First-principles data

When one Li atom on free-standing monolayer 1H-MoS2 with one S vacancy in the upper face, at 6% biaxial tension (at the transition state for passing through) is calculated with r2SCAN+rVV10, the deformation energy of the sheet is 1.48 eV.
When a recoiling O atom in InGaZnO4 (layered, Ga/Zn-ordered structure, axes b < a < c, bonded to 2 Ga and 2 Zn, 182-atom cell at 0 K, kicked along [0.73 1 0.09], 38° from pointing at a bonded neighbour, on a line that passes 0.5 Å from the O atom 3.2 Å ahead, one trajectory after a recoil of 15.7 eV) is calculated with r2SCAN molecular dynamics (remark: may be off, as a trajectory didn't conserve energy well), the closest In-In approach in the cell is 3.12 Å, the closest In-O approach in the cell is 2.00 Å, the closest In-Zn approach in the cell is 3.20 Å, the closest O-O approach in the cell is 1.35 Å, the closest O-Zn approach in the cell is 1.62 Å and the closest Zn-Zn approach in the cell is 2.48 Å.
When GdScO3 with the perovskite structure (epitaxial (110) film, in-plane biaxial strain of -2%, orthorhombic Pnma) is calculated with DD-PBE0 on r2SCAN+rVV10 geometries (remark: not checked against measurements; 4f levels left out), the calculated band gap is 6.51 eV.
We ran r2SCAN ΔSCF on an O atom (of a hydroxyl; neighbours Ga at 1.89 Å (which has 4 O), In at 2.33 Å (6 O), In at 2.35 Å (6 O); H at 1.003 Å; 1.0 Å from the defect) at interstitial H (charge +1; as a hydroxyl; nearest metals Ga at 2.3 Å, In at 2.4 Å, Ga at 2.6 Å, In at 3.0 Å and In at 3.4 Å) in amorphous indium gallium oxide with an atomic In:Ga ratio of 2:1 (remark: a learned potential made the glass; without the cell's charged background, about 0.2 eV higher per unit of positive charge) and found that its core-level O 1s binding-energy shift (relative to its element's mean in the defect-free film) is 1.48 eV.
When an ordered monolayer of the carboxylic acid C12H24O2 (R-COOH → RCOO* + ½ H2, R = undecyl) on clean RuAl(110) surface (areal density 3.19 nm⁻², 2-molecule supercell) is calculated with rev-vdW-DF2 (remark: this kind of calculation missed its lab check; r2SCAN+rVV10's magnetism here may be an artefact; such tilts were far too large), the mean tilt of the tails from the surface normal is 56.5 degrees.
When an In atom (bonded to 6 O at 2.09 to 2.40 Å) in In-Ga-Zn oxide (amorphous, 5:1:6 metal atomic ratio) (defect-free, melt-quenched sample 6) is calculated with r2SCAN (remark: such values missed their lab check, which had only other elements; a learned potential made the glass), the quadrupole coupling C_Q of ¹¹⁵In is -158 MHz and the field-gradient asymmetry η is 0.89.
When a single Hf adatom on Ni(100) is calculated with RPBE, the distance to the nearest Ni atom (at its lowest site) is 2.43 Å, the height above the clean surface's outermost atom (at its lowest site) is 1.66 Å, the Bader charge (at its lowest site) is 1.10 e and the magnitude of its Hirshfeld spin moment (at its lowest site) is 0.23 μB.
When an extra W atom in hydrogenated amorphous silicon carbonitride (SiCN:H) with 21% H (charge 0, mean over cells' lowest sites) is calculated with HSE06 on r2SCAN geometries (remark: not checked against measurements; the glass is a bond-switching model; the guest binds to a flaw of the glass in some cells; the glass settled further in some cells), the solution energy (against a free W atom) is -6.48 eV.
When gaseous Ru(dmae)2 (name: bis(2-dimethylaminoethoxo)ruthenium) is calculated with G0W0@ωB97X-D3(BJ)//ωB97X-D3(BJ) (remark: not checked against measurements; a ground state's spin is unsure), the binding energy of occupied level 13 (counted from the highest, with levels of like energy grouped) is 10.2 eV, the binding energy of occupied level 14 (counted from the highest, with levels of like energy grouped) is 10.3 eV, the binding energy of occupied level 15 (counted from the highest, with levels of like energy grouped) is 11.2 eV, the binding energy of occupied level 16 (counted from the highest, with levels of like energy grouped) is 12.5 eV, the binding energy of occupied level 17 (counted from the highest, with levels of like energy grouped) is 12.6 eV and the binding energy of occupied level 18 (counted from the highest, with levels of like energy grouped) is 12.8 eV.
When an ordered monolayer of the sulfonic acid C10H5F17O3S (R-SO3H → RSO3* + ½ H2, R = 1H,1H,2H,2H-perfluorodecyl) on bare Ta(110) is calculated with r2SCAN+rVV10 on rev-vdW-DF2 geometries (remark: not checked against measurements; a small difference, which magnifies errors), the reaction energy per added molecule (on going from 2.61 to 3.26 per nm², negative if favourable) is -4.1 eV and the reaction energy per added molecule (on going from 3.26 to 3.72 per nm², negative if favourable) is -3.0 eV.
When an In atom (bonded to 5 O; to 4 O without the defect; 3.38 Å from the defect) at an O vacancy holding two H (charge 0; as two H on metals; the missing O was bonded to 3 In and 1 Zn; nearest metals In at 2.0 Å, In at 2.1 Å, Zn at 2.5 Å, In at 2.6 Å and Zn at 3.2 Å) in In-Ga-Zn oxide (amorphous, 2:1:3 metal atomic ratio) is calculated with r2SCAN (remark: such values missed their lab check, which had only other elements; a learned potential made the glass), the quadrupole coupling C_Q of ¹¹⁵In is -201 MHz and the field-gradient asymmetry η is 0.83.
We ran r2SCAN on HSE06 geometries on an arsenic atom occupying a silicon lattice site adjacent to a vanadium atom occupying a silicon lattice site in 4H-silicon carbide (4H polytype, charge +1, spin 1/2, on the hexagonal site of Si and the quasi-cubic site of Si, about Cs symmetry, nucleus: C with 2 Si at 1.90 Å, 1 As at 1.91 Å and 1 V at 2.02 Å, 2.02 Å from the atom with the most spin) and found that its net spin on the atom (in its Voronoi cell) is -0.002 electrons.
When interstitial Cu in alpha-Al2O3 [R-3c] (net spin 0 μB at charge +1 and 1 μB at charge 0) is calculated with HSE06 (remark: one charge is never the lowest (negative U); from an extrapolated curve; such values missed their lab check), the relaxation energy (charge 0, from the geometry of charge +1) is 1.85 eV and the Huang Rhys factor (charge 0, from the geometry of charge +1) is 45.
We ran BEEF-vdW on rev-vdW-DF2 geometries on an ordered monolayer of the amine C6H7N (R-NH2 → RNH2*, R = phenyl) on bare rutile GeO2(110) (2.8 molecules per nm², 1 per cell) (remark: not checked against measurements; sensitive to the slab's thickness) and found that its reaction energy per molecule (from the uncoated surface and the gas, negative if favourable) is -1.43 eV.
When Hf(NH2)Br2(ads) → Hf(NH)Br2(ads) + H(ads) on HfN(100) with mixed Hf/N termination is calculated with harmonic transition-state theory on optB88-vdW//rev-vdW-DF2 (remark: the same calculation in rev-vdW-DF2 missed its lab check on barriers; the barrier may be too low, as DFT didn't follow the whole path), the log10 of the forward rate constant in s⁻¹ (200 °C) is 7.4, the log10 of the forward rate constant in s⁻¹ (300 °C) is 8.4, the log10 of the forward rate constant in s⁻¹ (400 °C) is 9.0 and the log10 of the backward rate constant in s⁻¹ (300 °C, per site at unit coverages) is 2.5.
When the Si(NH2)(OH)2-NH2 + H3PO4 reaction in water (Si–N bond breaking, silicon nitride cluster model) (3 additional explicit water molecules, 1 M etchant, associative mechanism) is calculated with r2SCAN-D4/SMD//B3LYP-D4 (remark: this method missed its lab check; in ωB97M-V/SMD it lies below a neighboring minimum, so is no barrier from that side), the Gibbs energy of the second transition state relative to the separated reactants (H transfer, 25 °C) is -38.1 kJ/mol.
We ran HSE06 on r2SCAN+rVV10 geometries on wurtzite AlN co-doped with Zn (8.33% of cation sites) and Ge (8.33% of cation sites) (zero stress, single Al40Zn4Ge4N48 SQS, homogeneous polarization switching via the nonpolar h-BN-like phase) (remark: not checked against measurements) and found that its switching barrier is 267.3 meV per formula unit.
We ran HSE06 on a Si vacancy near the interface of Al2O3 on 4H-SiC(0001) (3.3 Å into the 4H-SiC from interface 1, the Si face, (0001), of 4H-SiC against Al2O3, at a site bonded to 4 C) (remark: one site in one model; shallow levels aren't counted; the defect moves or rebonds away from this site) and found that its stable charge with the Fermi level at the VBM of 4H-SiC is 2 e and its stable charge with the Fermi level at the CBM of 4H-SiC is -3 e.
When the reaction 1/2 H2(g) → H(surface) on H-covered Mo(100) at a coverage of 7.6 H atoms/nm², starting from the clean surface (periodic surface cell, 0.79 nm² in area) is calculated with RPBE//r2SCAN+rVV10 (remark: r2SCAN+rVV10 missed its lab check; r2SCAN+rVV10's magnetism here may be an artefact), the mean reaction energy (from zero up to this coverage) is -0.52 eV and the mean reaction energy (from 5.1 per nm² up to this coverage) is -0.47 eV.
We ran HSE06 on the Mn_B defect in zinc-blende boron nitride (charge -1, spin 5/2, about Td symmetry, nucleus: B with 4 N at 1.56 to 1.57 Å, 4.44 Å from the atom with the most spin, mean of 12 alike) (remark: in a test radical the isotropic part was over 25% off the all-electron value) and found that its principal ¹¹B hyperfine value (smallest in size) is -0.28 MHz, its principal ¹¹B hyperfine value (middle in size) is -0.32 MHz, its principal ¹¹B hyperfine value (largest in size) is 0.53 MHz and its core-polarization part of the isotropic ¹¹B hyperfine coupling is 0.01 MHz.
We ran r2SCAN molecular dynamics on one impact of a neutral 25 eV H atom on rearranged amorphous Si3N4 with F and NH (θ_i = 0°, b = 1.77 Å from H at +0.7 Å and 1.30 Å from N at 0 Å relative to the top, T_slab = 0 K, depth positive below the host's top atom and negative above) (remark: the total energy wasn't well conserved; one trajectory, not a mean; a learned potential made the glass) and found that its kinetic energy of the slab (at 5.7 fs) is 0.34 eV, its kinetic energy of the slab (at 6.2 fs) is 0.76 eV, its kinetic energy of the slab (at 18 fs) is 0.68 eV, its kinetic energy of the slab (at 31 fs) is 0.99 eV, its kinetic energy of the slab (at 44.4 fs) is 1.80 eV and its kinetic energy of the slab (at 58.4 fs) is 3.25 eV.
We ran r2SCAN on HSE06 geometries on the (Al_C + N_C) complex in cubic diamond (carbon) (charge +1, spin 1/2, about Cs symmetry, nucleus: C with 4 C at 1.49 to 1.56 Å, 1.49 Å from the atom with the most spin, mean of 2 alike) (remark: probably depends on the cell's size; in a test radical the isotropic part was over 25% off the all-electron value) and found that its isotropic ¹³C hyperfine coupling a is -4.40 MHz and its axial ¹³C hyperfine coupling b (A∥ = a + 2b) is 1.85 MHz.
When a normal near-interfacial Si-Si bond (O added) in SiO2-on-Si(001) model 2 (d_int = 1.9 Å (in Si, from interface #1)) is calculated with HISS (remark: one site in one model; not checked against measurements), the binding energy (positive if bound) relative to a free O atom (charge 0 before and after) is 7.43 eV, the binding energy (positive if bound) relative to a free O atom (Fermi level at the VBM of Si) is 7.43 eV, the binding energy (positive if bound) relative to a free O atom (Fermi level at mid-gap of Si) is 7.43 eV and the binding energy (positive if bound) relative to a free O atom (Fermi level at the CBM of Si) is 7.43 eV.
We ran RPBE on r2SCAN geometries on migration of the zinc interstitial in vanadium nitride [P-6m2] (remark: not checked against measurements) and found that its migration barrier (in all three dimensions) is 2.19 eV and its solution energy at the highest saddle (against bulk Zn) is 11.80 eV.